Within r2SCAN on r2SCAN+rVV10 geometries, intact adsorbed benzotriazole on fluorinated m-HfO2(-111) at a coverage of 18.3 F atoms nm⁻² (surface coverage 0.76 nm⁻²) (remark: the surface is metastable, as it has a lower form; a bond of the surface opens) is found to have an adsorbate-induced vacuum level shift relative to the adsorbate-free surface of -1.58 eV.
Within r2SCAN on r2SCAN+rVV10 geometries, the adsorbed product of the step O-H* + Co(iPr-amd)2 → O-Co(iPr-amd)* + HiPr-amd (iPr-amd = N,N'-diisopropylacetamidinato) on α-cristobalite SiO2(101) surface with 4.9 single silanol groups per nm² (surface coverage 0.61 nm⁻²) (remark: the product may have lower forms) is found to have an adsorbate-induced vacuum level shift relative to the adsorbate-free surface of -0.70 eV.
Within r2SCAN on r2SCAN+rVV10 geometries, intact adsorbed acetylacetone (enol) on bare bixbyite In2O3(111) (coverage 0.56 per nm²) (remark: at best metastable, as a reacted form is lower) is found to have an adsorbate-induced vacuum level shift relative to the adsorbate-free surface of -0.20 eV.
Reacted RuO4 (split into O3Ru (on In and P) and O (on In and P)) on bare InP (110) substrate (surface coverage 0.68 nm⁻²) was studied in r2SCAN on r2SCAN+rVV10 geometries (remark: other products may be lower), where its adsorbate-induced vacuum level shift relative to the adsorbate-free surface equals 0.40 eV.
Intact adsorbed MoO2Cl2 on bare zinc-blende ZnS(110) (coverage 0.82 per nm²) was studied in r2SCAN on r2SCAN+rVV10 geometries, where its adsorbate-induced vacuum level shift relative to the adsorbate-free surface equals 0.07 eV.
Within r2SCAN on r2SCAN+rVV10 geometries, the adsorbed product of the step O-H* + Hf(NEtMe)4 → O-Hf(NEtMe)3* + HNEtMe on hydroxylated α-Al2O3(0001) surface with 5.1 terminal and 5.1 bridging OH groups per nm² (surface coverage 0.73 nm⁻²) (remark: the product may have lower forms) is found to have an adsorbate-induced vacuum level shift relative to the adsorbate-free surface of -0.07 eV.
Within r2SCAN on r2SCAN+rVV10 geometries, intact adsorbed acetic acid on amorphous Si3N4 with 4.3 NH2 and 4.3 NH per nm² (coverage 0.86 per nm²) (remark: one small patch, and a learned potential made the glass; the surface is metastable, as it has a lower form) is found to have an adsorbate-induced vacuum level shift relative to the adsorbate-free surface of 0.38 eV.
Reacted 1,3-dimethylimidazol-2-ylidene (turned into C5H9N2 (with H from the slab, with no bond to the surface)) on hydroxylated (001) surface of anatase TiO2 with 4.7 terminal OH groups per nm² (surface coverage 0.78 nm⁻²) was studied in r2SCAN on r2SCAN+rVV10 geometries (remark: the real surface's full reconstruction is left out; other products may be lower), where its adsorbate-induced vacuum level shift relative to the adsorbate-free surface equals -1.57 eV.
Reacted ZrCl4 (split into Cl3F2Zr (with F2 from the slab, on O and Zn) and Cl (on Zn)) on wurtzite ZnO(10-10) face after fluorination to 11.9 F atoms per nm² (surface coverage 0.75 nm⁻²) was studied in r2SCAN on r2SCAN+rVV10 geometries (remark: the surface is metastable, as it has a lower form; other products may be lower), where its adsorbate-induced vacuum level shift relative to the adsorbate-free surface equals -0.19 eV.
Within r2SCAN on r2SCAN+rVV10 geometries, reacted Cl2 (split into 2 × Cl (on La)) on hexagonal La2O3(0001) hydroxylated to 10.0 OH groups/nm² (surface coverage 0.83 nm⁻²) (remark: one of several forms of this termination; the surface is metastable, as it has a lower form; other products may be lower) is found to have an adsorbate-induced vacuum level shift relative to the adsorbate-free surface of 1.26 eV.
Intact adsorbed pyridine on bare In0.5Ga0.5As (110) substrate (surface coverage 0.69 nm⁻²) was studied in r2SCAN on r2SCAN+rVV10 geometries (remark: the alloy is an ordered stand-in), where its adsorbate-induced vacuum level shift relative to the adsorbate-free surface equals -0.93 eV.